InGaZnO4 (R3m) with Ti on 6.25% of the Ga sites (7.7×10²⁰ cm⁻³), crystal with Ga and Zn in separate layers, periodic array of neutral dopants, at the undoped r2SCAN lattice, no spin-orbit coupling
functional: r2SCAN meta-GGA
remark: the same calculation in HSE06 missed its lab check
theoretical shift in bandgap energy from the undoped to the doped crystal (host-like band edges): 0.073 eV